[r2SCAN] La₂TiPd₃As₄ in P4̄m2: nearest neighbours (Pd–As) = 2.52 Å, nearest neighbours (Ti–As) = 2.61 Å, nearest neighbours (La–As) = 3.25 Å
[r2SCAN] Y₂ScPt₂In₃ in Amm2: permittivity at 633 nm (ε1) = -5.6, permittivity at 633 nm (ε2) = 19
[r2SCAN] SrRu₂Ga₂C in P4/mmm: quadrupole coupling size (Ru) = 52.5 MHz, highest NQR line (Ru) = 14.6 MHz, field gradient Vzz (Ga) = -2.55 ×10²¹ V/m², field gradient's asymmetry (Ga) = 0.00, quadrupole coupling size (Ga) = 10.5 MHz, highest NQR line (Ga) = 5.27 MHz
[r2SCAN] Ca₄SnAs in P4/mmm, 119Sn Mössbauer spectrum: isomer shift against CaSnO3 or SnO2 (Sn) = 1.75 mm/s, quadrupole splitting (Sn) = -0.19 mm/s, field gradient Vzz (Sn) = 2.24 ×10²¹ V/m², field gradient's asymmetry (Sn) = 0.00
[r2SCAN] Sr₃CuTe₂O₉ in P3̄m1 (remark: metallic, and in good metals electrons carry most of the heat): bulk over shear modulus = 3.17, longitudinal sound speed = 5.57 km/s, transverse sound speed = 2.63 km/s, mean sound speed = 2.96 km/s, Debye temperature = 371 K, minimum lattice thermal conductivity = 1.1 W/(m K)
[r²SCAN+U] RbAgPuCl₆ in P3̄1c: magnetisation = 0.15 T
[r2SCAN] Cs₂RbZnF₆ in Fm3̄m: mean Bader charge (Cs) = 0.92 e, mean Bader charge (Rb) = 0.91 e, mean Bader charge (Zn) = 1.70 e, mean Bader charge (F) = -0.74 e
[r²SCAN+U] CaNiCrO(PO4)2 in Pnma: electrons per atom (filled shells, O 2p) = 5.0, band centre from the valence band top (filled shells, O 2p) = -3.58 eV